At the r2SCAN+rVV10 level, rhombohedral Pb$_2$AsI (R$\bar{3}$m, rhombohedral) shows an average volume per atom of 32.6 Å3/atom.
According to r²SCAN, tetragonal zinc manganese oxide (I4$_1$/amd, tetragonal) has a magnetization M of 0.00 μ_B/atom.
At the r²SCAN level, NiAs-type AlP (P63/mmc) shows a formation enthalpy of -0.44 eV/atom. When AlP (F-43m) is measured, the formation enthalpy is -39.8 kcal/mol (298 K).
At the DD-r2SCANH level, Li2MgTiO4 (I-4m2) shows a bandgap difference (lowest direct − fundamental, DD-r2SCANH) of 0.05 eV.
At the LDA level, Sc6ZnTe2 (P-62m) shows a formation enthalpy of -0.71 eV/atom.
At the HSE06 level, rhombohedral K$_3$AuS$_2$ (potassium gold sulfide) (R$\bar{3}$c, rhombohedral) shows a formation enthalpy of -1.05 eV/atom.
According to r²SCAN, a (1 1 0)-oriented surface of orthorhombic HfMoO$_4$ (hafnium molybdenum oxide) (Cmmm, orthorhombic) has a surface energy of 1.39 J/m².
At the r²SCAN level, a (10$\bar{1}$1)-oriented surface of rhombohedral Pt$_3$AuBi$_8$ intermetallic (R$\bar{3}$, rhombohedral) shows a surface energy of 0.52 J/m².
According to r2SCAN+rVV10, rhombohedral ordered SnTe$_{0.8}$S$_{0.2}$ (R3m, rhombohedral) has a formation enthalpy of -0.30 eV/atom.
According to r²SCAN, trigonal Pt$_2$In$_3$ intermetallic (P$\bar{3}$m1, trigonal) has a magnetization M of 0.00 μ_B/atom.
At the r²SCAN level, Zr5Cd3 (P4/mmm) shows a formation enthalpy of -0.14 eV/atom.
According to r²SCAN, B3 magnesium monosulfide has a max. principal κ$_L$ (300 K, BTE, r2SCAN) of 43.29 W m-1 K-1.
According to r²SCAN, tetragonal Hf$_2$MoTl intermetallic (P4/mmm, tetragonal) has a magnetization M of 0.00 μ_B/atom.
According to isotropic Eliashberg theory in PBEsol, Nb3WSe8 (Pm) has an isotropic Eliashberg T$_c$ of 13.4 K.
At the r2SCAN+U level, CrZrO4 (C2/c) shows an average volume per atom of 10.2 Å3/atom.
According to HSE06, cubic K$_3$OI (Pm$\bar{3}$m, cubic) has a calculated band-gap energy of 2.30 eV.